{"formula": "a free-standing (101) film of 8 cation layers cut from polar orthorhombic (Pca21) ZrO2", "case": "polar axis c, with 2 × (O replaced by 2 F) on each face per 37 Å² cell", "xc": "PBEsol on r²SCAN+rVV10 geometries", "remark": "not checked against measurements", "bulk energy of the parent phase with respect to monoclinic P21/c bulk [meV per cation]": 52.3}
{"formula": "unsupported 8-cation-layer (101) slab cleaved from ferroelectric o-HfO₂ (Pca21)", "case": "polar c axis, 3 O adsorbed as peroxide per 36 Å² cell on each surface", "xc": "LDA on r²SCAN+rVV10 geometries", "remark": "not checked against measurements", "bulk energy of the parent phase with respect to monoclinic P21/c bulk [meV per cation]": 48.6}
{"formula": "unsupported 8-cation-layer (101) slab cleaved from ferroelectric o-Hf₀.₅Zr₀.₅O₂ (Pca21)", "case": "P ∥ c, alternating Hf/Zr planes, 1 H₂O(ads)/37 Å² on each face", "xc": "PBEsol on r²SCAN+rVV10 geometries", "remark": "not checked against measurements", "bulk energy of the parent phase with respect to monoclinic P21/c bulk [meV per cation]": 55.2}